DFT results

At the ωB97M-V//ωB97X-D3(BJ) level, the gas-phase dissociation GaMe2(SiMe3) → GaMe2 + SiMe3 (remark: not checked against measurements) shows a bond dissociation energy at 0 K of 2.97 eV.
At the harmonic transition-state theory on RPBE//rev-vdW-DF2 level, SiCl₄* → SiCl₃* + Cl* on Mo(110) (remark: the saddle is mainly another motion than the bond's breaking; further bonds break past the saddle; the reactant is unbound in this method, so this means little) shows a log10 of the forward rate constant in s⁻¹ (200 °C) of 11.5, a log10 of the forward rate constant in s⁻¹ (300 °C) of 11.7 and a log10 of the forward rate constant in s⁻¹ (400 °C) of 11.8.
At the r2SCAN+rVV10 level, Ru(EtCp)2 adsorbed on 4H-SiC(0001), with one H on each top Si atom (associative (non-dissociative) adsorption at 1.02 nm⁻²) (remark: not checked against measurements) shows an adsorption energy (negative if bound) of -0.59 eV.
According to ωB97M-V//r2SCAN+rVV10, the etch reaction HfF4(s) + 2 pyridine(g) → HfF4(py)2(g) (py = pyridine) of bulk solid HfF₄ in C2/c (remark: only r2SCAN+rVV10 has a lab check's verdict) has an overall reaction energy per atom removed of 0.48 eV.
At the HSE06 level, a vacancy on the O sublattice adjacent to F replacing O (V_{O}–F_{O}) in baddeleyite-type hafnium dioxide (on O bonded to 4 Hf at 2.20 Å on average and O bonded to 3 Hf at 2.08 Å on average, magnetization 0 μB per cell at charge -1 and 1 μB per cell at charge -2) (remark: a lower electronic state was found; such energies were too low in their lab check) shows a vertical photoionization energy (electron release from charge -2) of 0.89 eV.
At the r2SCAN level, an O atom (bonded to 1 In and 3 Ga; 3.05 Å from the defect) at an O vacancy (charge 0; the missing O was bonded to 1 In and 2 Ga; nearest metals Ga at 1.3 Å, Ga at 1.7 Å, In at 2.5 Å, Ga at 3.1 Å and Ga at 3.4 Å) in amorphous InGaZnO_x (In/Ga/Zn molar ratio 1/4/1) (remark: such values missed their lab check; a learned potential made the glass) shows a quadrupole coupling C_Q of ¹⁷O of 1.77 MHz and a field-gradient asymmetry η of 0.83.
At the r2SCAN+rVV10 level, the etch step *Ga + *OH + HF(g) + HF(g) → *Ga-F + HF(g) + H2O(g) (HF turning OH into H2O, with a second HF as the proton's relay, with its F going to Ga) on a-InGaZnO₄ with 6.9 OH/nm² (1.16 nm² surface cell) (remark: one patch of a glass that a learned potential made; the saddle covers only a later part of the step; the surface is metastable, as it has a lower form) shows a Bader charge of the reacting O atom at the transition state of -1.27 e and a Bader charge of the reacting Ga atom at the transition state of 1.97 e.
At the r2SCAN level, a H interstitial adjacent to a vacancy on the O sublattice (Hᵢ–V_{O}) in bixbyite indium sesquioxide (charge +1, C1 symmetry, atom: the defect's H, with 4 In as neighbours) (remark: the H fills the vacancy) shows a single-atom (Einstein) wavenumber (stiffest axis, with all other atoms held) of 1047 cm-1, a single-atom (Einstein) wavenumber (middle axis, with all other atoms held) of 765 cm-1 and a single-atom (Einstein) wavenumber (softest axis, with all other atoms held) of 602 cm-1.
According to PBEsol, the band of the antisymmetric deformation of CH3 bonded to N (mixed with the antisymmetric deformation of CH3 bonded to C; 4 modes per cell) at the reacting site after the step O-H* + Mo(NtBu)2(NMe2)2 → O-Mo(NtBu)2(NMe2)* + HNMe2 on OH-terminated α-cristobalite SiO₂(101) with 4.9 single Si-OH groups per nm² (cell area 1.6 nm²) (remark: not checked against measurements; the product may have lower forms) has an infrared intensity (per cell, field normal to the surface) of 7.5 km/mol.
At the LAK on r2SCAN geometries level, an O atom (bonded to 3 In and 1 Ga at 1.99 to 2.21 Å) in amorphous InGaZnO_x (In/Ga/Zn molar ratio 4/2/3) (pristine, quenched model 4) (remark: such values missed their lab check; a learned potential made the glass) shows a quadrupole coupling C_Q of ¹⁷O of 1.94 MHz.
At the r2SCAN-D4//ωB97X-D3(BJ) level, gaseous Ru(acac)(CO) (name: (acetylacetonato)(carbonyl)ruthenium) (remark: not checked against measurements; a ground state's spin is unsure) shows an adiabatic electron affinity of 1.30 eV.
At the B3LYP-D4/C-PCM level, H₃PO₄-mediated aqueous Si–O bond hydrolysis in the Si(NH₂)₂(OH)-OSiH₃ cluster model of SiO_xN_y (associative attack at 1 molar etchant, with 3 more water molecules included explicitly) (remark: this method missed its lab check; probably overstates the barrier, as another protonated group would leave first) shows a Gibbs energy rise at 25 °C (between the two points that set ωB97M-V's barrier) of 68.1 kJ/mol.
At the LDA level, an antiparallel bilayer of PtS2 midway between AbC AcB and AbC BaC stacking (sites lettered from the bottom, anions in capitals, in an applied vertical field D/ε0, positive upward, atoms held fixed) (remark: not checked against measurements) shows an energy relative to AbC AcB stacking at 2 V/nm of 31.62 meV per unit cell.
At the HSE06 on r2SCAN geometries level, a Ga atom (bonded to 4 O at 1.80 to 1.96 Å) in non-crystalline In-Ga oxide of metal composition In:Ga = 1:1 (pristine, quenched model 3) (remark: such values missed their lab check; a learned potential made the glass) shows a quadrupole coupling C_Q of ⁷¹Ga of 24.4 MHz.
According to r2SCAN+rVV10, antipolar orthorhombic (Pbca) HfO₂ doped with 3.12 cat.% Mg, charge-compensated by oxygen vacancies on 1.56% of the O sites (in-plane lattice fixed to the polar phase's (001) plane at -1% biaxial strain, most stable orientation of this phase, one Hf₃₁MgO₆₃ special quasirandom structure) has a mean Bader charge of Mg of 1.77 e, a mean Bader charge of Hf of 2.73 e and a mean Bader charge of O of -1.37 e.
According to HSE06, W on Sc's site in cubic Sc2O3 in Ia-3 (on the 8a site with 6 O neighbours at a mean 2.12 Å) (remark: spin-orbit coupling matters here, and is left out; less sure for a partly filled d or f shell; the host's gap may be too narrow) has a transition level above valence band (0/-1) of 5.47 eV and a transition level below conduction band (0/-1) of 0.24 eV.